## gaseous AlH2(OiPr)⁻, doublet, anion of: dihydrido(isopropoxo)aluminium
ωB97X-D3(BJ) results
shortest central atom–ligand distance d(Al–H): 1.631 angstrom
maximum centre-to-ligand Al–H distance: 1.643 angstrom
aluminum–oxygen distance: 1.781 angstrom
θ(H–Al–H): 113 degrees
smallest angle subtended at aluminum by its hydrogen and oxygen neighbours: 108 degrees
maximum bond angle θ(H-Al-O): 109 degrees

## gaseous [AlH2I]2
PBE0-D3(BJ) results
shortest Al-H bond in the coordination sphere of the central atom: 1.566 angstrom
max. Al-H bond length (central atom to ligand): 1.737 angstrom
distance from the central Al to the ligand I atom: 2.470 angstrom
IAO partial charge of the central Al atom: 0.61 e
central-atom Al charge from Bader charge analysis: 2.24 e
distance between the two central atoms: 2.585 angstrom

## gaseous AlH3(PH3)⁻, doublet, in loosely held pieces, anion of: trihydrido(phosphine)aluminium
ωB97X-D3(BJ) results
shortest Al–H distance: 1.634 angstrom
aluminum–phosphorus distance: 3.610 angstrom

## gaseous AlH(OH2)⁻, doublet, in loosely held pieces, anion of: aquahydridoaluminium
ωB97X-D3(BJ) results
shortest Al–H distance: 1.715 angstrom
aluminum–oxygen distance: 3.595 angstrom